Simulation summary

Q: What does r²SCAN+rVV10 give for ordered MgGe0.5Si0.5As2 [I-4]?
A: The theoretical E_g is 1.4 eV.

Task: estimate the r2SCAN result for La4PtGa12 [Im-3m].
Answer: logarithmic moment ω_log of the Eliashberg spectral function at the r2SCAN level 12.7 meV, r2SCAN London penetration depth λ_L in the clean limit 65 nm, ξ_0 (clean limit, r2SCAN) 3897 nm and r2SCAN product λ⟨ω²⟩ of EPC constant and mean square phonon frequency 82 meV²

Task: estimate the PBEsol result for CaBC5 [Amm2].
Answer: elastic shear modulus 89 GPa and Young modulus 224 GPa

Task: estimate the r2SCAN result for 2H-SiC [P63mc].
Answer: formation enthalpy -0.3 eV atom⁻¹
In the lab, SiC (β, cubic, F-43m) shows a formation enthalpy of -65.3 kJ/mol (298 K).

Task: estimate the r²SCAN+U result for K5CuO2(O2) [Cc].
Answer: theoretical min. direct gap 2.02 eV

Q: What does r²SCAN+rVV10 give for the (100) surface of Mg4Cu3AgSb4 [I-4c2] (remark: may be polar)?
A: The E_surf is 0.8 J/m^2.

Q: What does r2SCAN give for ScZrTc4 [P-3m1]?
A: The volume is 17 Å³/atom.

Task: estimate the G₀W₀@r²SCAN result for Zn2Ti3O8 [P-1] (gap: G0W0, wavelength: 589, thickness: 500).
Answer: theoretical E_g (G0W0, target gap for shifting the spectrum) 5.05 eV